Calculated properties

ωB97M-V//PBE0-D3(BJ) predicts that the gas-phase reaction [Lu(OMe)3]2 → 2 Lu(OMe)3 (remark: not checked against measurements) has a ΔG_rxn at 500 K and 1 bar of 183 kJ/mol and a ΔG_rxn at 700 K and 1 bar of 142 kJ/mol.
ωB97M-V//PBE0-D3(BJ) gives the gas-phase reaction InMe2(NiPr2) → InHMe2 + iPrN=CMe2 (remark: not checked against measurements) a ΔG_rxn at 500 K and 1 bar of -16 kJ/mol.